{"formula": "Mn on a Ni site at the Σ9 (221)[1-10] symmetric tilt grain boundary of CsCl-structured NiAl", "case": "Γ = 1/0.74 atoms/nm²", "xc": "DFT-PBEsol", "remark": "not checked against measurements", "min E_seg vs. substitutional solute in bulk NiAl (E_seg < 0: segregation favored) [eV]": -0.38}
{"formula": "Ni substituting for Al at the coincidence interface of NiAl(110) with N-terminated wurtzite AlN(000-1)", "case": "substituting for Al 2.8 Å from the interface plane, one antisite atom per 0.93 nm², matched at 8:11 surface cells, rotated by 12.4°, AlN strained by 3.7% and -2.7%", "xc": "DFT-r2SCAN", "remark": "not checked against measurements; an idealized interface, with no sites tried inside the AlN", "E_seg relative to a substitutional site in bulk NiAl (negative if bound) [eV]": 0.06}